Calculated properties

At the DFT (LDA) level, FeZnAsCl (Cm) (-2.4% biaxial strain in the (001) plane) (remark: doubtful) shows a density of electronic states g(E) within roughly 0.4 eV on either side of the Fermi level of 0.949 states/eV per atom.
At the DFT-PBEsol level, ZrNb₃O₈ (Pmmm) (lattice fixed to that of ZrHf₃O₈) shows a density of electronic states g(E) within roughly 0.4 eV on either side of the Fermi level of 0.639 states/eV per atom.
According to PBE+D3(BJ), In₃Na₅O₄ (I4/mmm) has a density of electronic states g(E) within roughly 0.4 eV on either side of the Fermi level of 0.360 states/eV per atom.
At the rev-vdW-DF2 level, SbBN2 (P3m1) (on the lattice of AlBN2) shows a density of electronic states g(E) within roughly 0.4 eV on either side of the Fermi level of 0.130 states/eV per atom.
At the DFT-PBEsol level, cubic Ti₂C shows a density of electronic states g(E) within roughly 0.4 eV on either side of the Fermi level of 0.541 states/eV per atom.
At the BLYP level, VCoNiSi₃ (R3m) (uniaxially strained by +3.6% along [0001]) shows a density of electronic states g(E) within roughly 0.4 eV on either side of the Fermi level of 0.552 states/eV per atom.
According to rSCAN, YBi2 (Cmce) (+3.6% shear strain between [001] and [100]) has a density of electronic states g(E) within roughly 0.4 eV on either side of the Fermi level of 0.385 states/eV per atom.
According to DFT-PBE, Ca₅Ge₃H (I4/mcm) (remark: doubtful) has a density of electronic states g(E) within roughly 0.4 eV on either side of the Fermi level of 0.429 states/eV per atom.
According to LAK, HfTiV₂O₈ (Imm2) (biaxially strained by +1.6% in the (001) plane) has a density of electronic states g(E) within roughly 0.4 eV on either side of the Fermi level of 0.307 states/eV per atom, a spin polarisation in the vicinity of the Fermi level of 99.97 % and a largest on-site spin moment of 1.093 μ_B.
At the LAK level, Sn₃MoSe₈ (P-6m2) shows a density of electronic states g(E) within roughly 0.4 eV on either side of the Fermi level of 0.354 states/eV per atom.
According to DFT-PBE, FeTe (Cmcm) has a density of electronic states g(E) within roughly 0.4 eV on either side of the Fermi level of 1.135 states/eV per atom and a largest on-site spin moment of 0.767 μ_B. In experiments on FeTe (P4/nmm), the ordered moment is 2 μB (for Fe, approximate, slightly off-stoichiometric).
At the DFT-PBE level, SrLaFeO₄ (Cmcm) shows a density of electronic states g(E) within roughly 0.4 eV on either side of the Fermi level of 0.312 states/eV per atom and a spin polarisation in the vicinity of the Fermi level of -51.65 %.
According to DFT-r2SCAN, TiTaNb₂Co₈ (R3m) (biaxially strained by -1.5% in the (0001) plane) has a density of electronic states g(E) within roughly 0.4 eV on either side of the Fermi level of 1.320 states/eV per atom, a ΔE vs. the undeformed cell of 9.202 meV/atom and a mean in-plane normal stress in the tension-positive convention of -7.927 GPa.
According to RPBE, Hf₂ZrCN₂ (C2/m) (Immm atomic arrangement) has a density of electronic states g(E) within roughly 0.4 eV on either side of the Fermi level of 0.256 states/eV per atom.
At the DFT-PBEsol level, Co₅Ni₃SiGe₃ (P3m1) (under 4 GPa) shows a density of electronic states g(E) within roughly 0.4 eV on either side of the Fermi level of 0.820 states/eV per atom, a spin polarisation in the vicinity of the Fermi level of -8.68 % and a largest on-site spin moment of 0.374 μ_B.
According to rVV10, ReMoTe₄ (Pm) has a density of electronic states g(E) within roughly 0.4 eV on either side of the Fermi level of 0.484 states/eV per atom.